## Pca2_1 Hf0.5Zr0.5O2 (100) slab in vacuum (6 cation layers), polar axis c, Hf and Zr in alternate planes, 1×2 cell, bare, doped with 1 Y for Hf and 1 interstitial H per 51 Å² cell, dopants in the outermost cation layer at the face with the lower vacuum level before doping
LDA on r²SCAN+rVV10 geometries results
remark: the same calculation in r2SCAN+rVV10 missed its lab check; the doped film is only metastable; the doped film is only metastable with the dopants in the middle
energy of segregation from the film centre (negative if exothermic): -1.572 eV per Y

## a free-standing (0001) film of 7 cation layers cut from wurtzite (P63mc) GaN, 2×2 cell, with 3 × (OH⁻ added on the positive face and H⁺ added on the negative face), doped with 1 Y for Ga per 35 Å² cell, dopants in the outermost cation layer at the polarization's positive face
one-shot HSE06 on r²SCAN+rVV10 orbitals and geometries results
remark: the same calculation in r2SCAN+rVV10 missed its lab check
energy of segregation from the film centre (negative if exothermic): -3.664 eV per Y